Calculated properties

| Crystal | Space group | Theory | Remark | Formation enthalpy [eV atom⁻¹] |
|---|---|---|---|---|
| AgHgPSe4 | Pc | PBEsol | - | -0.13 |
| CuRh2RuZr8 | I4/mmm | PET-MAD-S 1.6 (machine-learned potential) | - | -0.44 |
| AlGa2LaPt | Imm2 | optB88-vdW | doubtful: it includes the strain energy of another functional's geometry | -0.86 |
| Al8CoNb2 | P4/mmm | SCAN | - | -0.37 |
| ordered Mg0.25Zn0.75S | P-43m | LDA | doubtful: it includes the strain energy of another functional's geometry | -1.03 |
| BeS2TeZn2 | P3m1 | r2SCAN | - | -0.76 |
| O4PSb | Cmcm | PBEsol | - | -1.91 |
| Ba4Hf3O10 | I4/mmm | r2SCAN | - | -3.56 |
| ordered Sn0.4Ge0.3Si0.3 | Imm2 | r2SCAN | - | 0.11 |
| Ni2AuAg3 | P4/mmm | MACE-MPA-0 (machine-learned potential) | - | 0.19 |
| Ti3TaZn2 | P-3m1 | optPBE-vdW | - | -0.08 |
| Hg6S5Se | Pmm2 | PBEsol | - | -0.20 |
| AgAu4Hf | C2/m | AM05 | - | -0.31 |
| Be2CdHg2O5 | R3m | r2SCAN | - | -1.22 |
| Ag2CdSSe3Si | Cm | LDA | doubtful: it includes the strain energy of another functional's geometry | -0.32 |
| Nb3Ni2 | I4/mmm | PET-OMat-S (machine-learned potential) | - | -0.10 |